First-principles data

Calculations on an O atom (bonded to 2 In and 1 Ga; 2.88 Å from the defect) at an O vacancy holding one H (charge -1; as H on metal; the missing O was bonded to 2 In, 1 Ga and 1 Zn; nearest metals Ga at 2.1 Å, In at 2.2 Å, Zn at 2.2 Å, In at 2.4 Å and Zn at 3.2 Å) in amorphous In-Ga-Zn-O (In:Ga:Zn = 1:3:2) with HSE06 on r2SCAN geometries (remark: such values missed their lab check; a learned potential made the glass; it may ionize in a larger cell; metals trap two of the electrons, and in HSE06 such forms are almost never as stable as charge +1) yield an oxygen-17 quadrupolar coupling C_Q of 5.56 MHz. Calculations on an O atom (bonded to 3 In and 1 Ga; 2.87 Å from the defect) at an O vacancy (charge +2; the missing O was bonded to 1 In and 2 Ga; nearest metals Ga at 2.4 Å, In at 2.5 Å, Ga at 3.4 Å, In at 3.4 Å and Ga at 3.4 Å) in amorphous In-Ga-Zn oxide (In:Ga:Zn = 2:3:1) with LAK on r2SCAN geometries (remark: such values missed their lab check; a learned potential made the glass; includes a lasting rearrangement of the glass) yield an oxygen-17 quadrupolar coupling C_Q of 3.27 MHz. With r2SCAN, we obtain for the complex formed by vanadium on the Si site and Ga on the Si site in 4H-SiC in P6₃mc, #186 (on a hexagonal Si lattice site and a quasi-cubic Si lattice site, respectively, total spin moment 0 μB in the 0 charge state and 1 μB in the -1 charge state) (remark: such values missed their lab check) an emission FWHM at 0 K for electron capture in charge state 0 of 0.39 eV and an emission FWHM at 0 K for hole capture in charge state -1 of 0.39 eV. With RPBE, we obtain for Fe in Im-3m (in tension along [110], other stresses relaxed) (remark: functionals differ widely for this metal; past the first instability in PBEsol) a true tensile stress σ at ε = 15% of 20.7 GPa, a true tensile stress σ at ε = 17.5% of 23.3 GPa, a true tensile stress σ at ε = 20% of 25.6 GPa, a true tensile stress σ at ε = 22.5% of 27.4 GPa, a true tensile stress σ at ε = 25% of 28.7 GPa and a true tensile stress σ at ε = 27.5% of 29.7 GPa. With rev-vdW-DF2, we obtain for the band of the skeletal bend at N bonded to two C and two Ru (mixed with the rock of CH3 bonded to N; symmetric Ru-N stretch of N bonded to two C and two Ru; the highest in wavenumber of 3 such; one mode per cell) at the reacting site after the step Ti(NMe2)4 → Ti(NMe2)3* + NMe2* on Ru(0001) with hcp-site O at one-quarter-monolayer coverage in a (2×2) arrangement (1.0 nm² surface cell) (remark: not checked against measurements; the product may have lower forms) a surface-normal component of the infrared intensity per cell of 0.1 km/mol. With r2SCAN+rVV10//rev-vdW-DF2, we obtain for Al(CH₃CH(CH₂)CH₃)I* -> AlI* + CH₃CH(CH₂)CH₃* on D023-ZrAl₃(110), Al terminated (remark: this method puts whole depositions too far uphill) a reaction energy at infinite separation of the adsorbed species of 0.41 eV. With HSE06, we obtain for O on N's site with added H near the interface of Si3N4 on the polar faces of GaN (6.0 Å into the GaN from interface 2, the N face, (000-1), of GaN against Si3N4) (remark: one site in one model; not checked against measurements) a reaction energy ΔE of passivation by atom exchange with H₂ molecules, for a Fermi level in the middle of the GaN band gap (ΔE < 0 if exothermic) of 0.48 eV. Calculations on the aqueous cleavage of the Ta-O bond of TaO(OH)2-OTaO(OH)2 (a cluster model of Ta2O5) by HF (3 further explicit waters, etchant at 1 mol/L, a path on which the metal first binds the new group) with r2SCAN-D4/SMD//B3LYP-D4 (remark: this method missed its lab check; includes the metal's uptake of water; the metal may hold too few waters; forms with a further bridge, which can be much lower, were left out) yield a Gibbs free energy of the reactant complex relative to the separated reactants at 25 °C of -74.6 kJ mol⁻¹, an activation free energy from the separated reactants to the first transition state (Ta–F bond formation) at 25 °C of -53.1 kJ mol⁻¹, a free energy of the hydrogen-transfer transition state TS2 with respect to the isolated reactants at 25 °C of -64.0 kJ mol⁻¹ and a G_rel of the 3rd TS (Ta–O bond scission with H transfer, T = 25 °C, zero at isolated reactants) of -66.9 kJ mol⁻¹. With harmonic transition-state theory on optB88-vdW//rev-vdW-DF2, we obtain for Al(C₂H₅)₃_ads + CuI_ads → Al(C₂H₅)₃I_ads + Cu_ads on mixed Al/Cu-terminated η2-CuAl(001) (b < c < a) (remark: the same calculation in rev-vdW-DF2 missed its lab check on barriers; only an estimate, as no saddle converged) a log10(kf/s⁻¹) at 200 °C, per site at unit coverages of 6.9, a log10(kf/s⁻¹) at 300 °C, per site at unit coverages of 7.8, a log10(kf/s⁻¹) at 400 °C, per site at unit coverages of 8.5 and a lg(k_rev/s⁻¹) at 300 °C, site-normalised, unit coverages of 12.4. Calculations on a struck O lattice atom in HfO₂ (baddeleyite-type monoclinic phase, a < b < c, β = 99°, 3 Hf neighbours, 192 atoms at 0 K, PKA launched ≈3° from [1̄00], at 59° to the closest bond vector, impact parameter 1.0 Å to the Hf atom 3.4 Å along the path, one run with a 42.8 eV PKA) with PBEsol on r2SCAN geometries (remark: not checked against measurements; the pseudopotentials are a few % off in the closest collision) yield a trajectory maximum of E_pot − E_pot(perfect crystal) of 32.86 eV. Calculations on iodine loss from adsorbed SiF₂I₂ (SiF₂I₂* → SiF₂I* + I*) on the Mo/Si-terminated (110) slab of tetragonal MoSi₂ with optB88-vdW//rev-vdW-DF2 (remark: not checked against measurements) yield a reaction energy at infinite separation of the adsorbed species of -0.97 eV. Calculations on the ligand transfer F* + SiCl(CH3)3 → Cl* + SiF(CH3)3, which hands Cl to a top Al atom (originally bonded to 5 F) on α-AlF₃(011̄2), five-coordinated site (1.92 nm² supercell) with r2SCAN+rVV10 (remark: not checked against measurements; the ligand ends on another atom) yield a reaction energy from the strongest-bound state located to the separated products of 1.83 eV. Calculations on Hf on Y's site next to interstitial H in cubic Y2O3 in Ia-3 (charge -1, C1 symmetry, atom: the defect's H, with 4 Y and 6 O as neighbours) with r2SCAN yield a largest principal self-force constant with all other atoms frozen of 5.02 eV/Å², an on-site IFC (intermediate axis, other atoms fixed) of 4.47 eV/Å², a smallest eigenvalue of the on-site force-constant matrix with all other atoms held fixed of 3.10 eV/Å² and a harmonic zero-point energy difference (H minus D) of 57 meV. Calculations on the aqueous cleavage of the Sn-O bond of Sn(OH)3-OSn(OH)2CH3 (a cluster model of a tin-oxo resist) by HCl (3 further explicit waters, etchant at 1 mol/L, its parts already together, a path on which the metal first binds the new group) with ωB97M-V/SMD//B3LYP-D4 (remark: this method missed its lab check; includes the metal's uptake of water; the metal may hold too few waters; forms with a further bridge, which can be much lower, were left out) yield a ΔE_elec of the reactant complex vs. separated reactants of -151.8 kJ mol⁻¹. Calculations on cubic BN (F-43m) with C/(C+N) = 1.56% (1.3×10²¹ cm⁻³) (regular array of uncharged dopant atoms, r2SCAN-optimized cell of the undoped host, site point group 3m, spin-orbit effects omitted) with HSE06 on r2SCAN geometries (remark: not checked against measurements; another form is close in energy, and other methods may prefer it; other states lie between the host-like edges) yield a calculated dopant-induced band-gap change ΔEg between host-derived band edges of -0.042 eV and a calculated energy gap between the highest occupied and lowest unoccupied bands of the doped cell on the k-point mesh of 0.858 eV. With HSE06 ΔSCF on r2SCAN+rVV10 geometries, we obtain for a Cl atom (in Cl3Ge; bonded to Ge, and to Zr of the surface; one of 2 alike) of reacted GeCl4 (split into Cl3Ge (on O and Zr) and Cl (on Zr)) on bare (1̄11) surface of monoclinic ZrO₂ (surface coverage 0.75 nm⁻²) (remark: not checked against measurements; other products may be lower) a Cl 2p3/2 binding energy minus that of Cl bonded to Ge in gaseous GeCl₄ of -1.10 eV. With r2SCAN, we obtain for the recoil ejection of Cl from the surface of Cl-modified Al(111) (1.2 Cl nm⁻² added to the bare surface) (momentum imparted along the outward normal to the topmost atom, Cl, held to the surface by 1 Cl-Al bond, 0.83 nm² surface cell at 0 K) (remark: this method missed its lab check on differences between elements' cohesive energies) an unrelaxed binding energy of Cl (cost of removal as a neutral atom, all atoms fixed) of 3.54 eV. With HSE06, we obtain for a P–P defect pair (P_Si–P_Si) in sinoite (Si₂N₂O) (charge -1, spin 1/2, about C1 symmetry, nucleus: P with 1 O at 1.62 Å and 1 N at 1.73 Å, part of the defect and with the most spin) (remark: this charge is never the stable one; the isotropic part lacks core polarization) a ³¹P A-tensor principal component of least magnitude of -59.1 MHz, a median-magnitude eigenvalue of A(³¹P) of -96.1 MHz and a largest-magnitude principal value of the ³¹P hyperfine tensor of 806 MHz. With r2SCAN on r2SCAN+rVV10 geometries, we obtain for intact adsorbed Si(OEt)4 on trimethylsilylated α-cristobalite SiO₂(101) (2.4 OSiMe3/nm², 2.4 OH/nm²) (surface coverage 0.61 nm⁻²) (remark: one of several forms of this termination) an adsorbate-induced vacuum level shift relative to the adsorbate-free surface of -0.34 eV. With DD-PBE0 on HSE06 geometries, we obtain for Cr on the Al site in alpha-Al₂O₃ in R3̄c, #167 (charge -1, spin 2, about C1 symmetry, nucleus: Al with 6 O at 1.86 to 1.99 Å, 3.46 Å from the atom with the most spin) an aluminum-27 nuclear quadrupole coupling eQV_zz/h of -4.21 MHz and an atomic spin population (Voronoi partitioning) of 0.003 electrons. Calculations on CH2CH2OH adsorbed on Ir(111) precovered with 1.9 (MeCp) per nm² (1.61 nm² cell) with rev-vdW-DF2 (remark: this method missed its lab check on clean surfaces; the clean surface's cell may differ in width) yield an E_ads − E_ads(clean surface), positive if weaker of 0.22 eV. Calculations on the gas-phase protolysis Si(CH3)3(N(CH3)2) + PH3 → CH3N(CH3)Si(CH3)2PH2 + CH4 with transition-state theory with Eckart tunneling on CCSD(T)//ωB97X-D3(BJ) (remark: the same calculation in ωB97M-V missed its lab check on rates) yield a log₁₀ of the rate coefficient in cm³ molecule⁻¹ s⁻¹ at 100 °C in the high-pressure limit of -52.5, a log₁₀ of the rate coefficient in cm³ molecule⁻¹ s⁻¹ at 200 °C in the high-pressure limit of -44.5, a log₁₀ of the rate coefficient in cm³ molecule⁻¹ s⁻¹ at 300 °C in the high-pressure limit of -39.2 and a log₁₀ of the rate coefficient in cm³ molecule⁻¹ s⁻¹ at 400 °C in the high-pressure limit of -35.4. Calculations on the reaction 1/2 [RhCl(CO)2]2(g) + 1/3 H2(g) → Rh(s) + 2 CO(g) + 2/3 HCl(g) + 1/3 Cl(g) with rev-vdW-DF2 (remark: this method missed its lab check, putting depositions too far uphill) yield a Gibbs free energy of reaction at 300 °C and 1 bar partial pressure of each gas of 0.59 eV and a Gibbs free energy of reaction at 400 °C and 1 bar partial pressure of each gas of 0.30 eV. With r2SCAN+rVV10, we obtain for a single Co adatom on Cu(100) with Ga in a quarter of its top layer (remark: the added element's arrangement is assumed) a nearest Cu neighbor distance in the transition-state geometry of the most favorable hop of 2.30 Å, a zTS − z_top(clean) for the lowest-barrier hop of 1.76 Å, an atoms-in-molecules (AIM) charge at the saddle point of the minimum-barrier hop of 0.13 e and an adatom spin moment magnitude (Hirshfeld) at the lowest-barrier hopping saddle point of 2.13 μB.